DFT results

O$_8$Sc$_3$Y in Cm by r2SCAN0 => calculated min. direct gap 6.670 eV
Cu$_2$GeS$_3$ in Imm2 by HSEsol => mean atomic volume 18.0 A^3/atom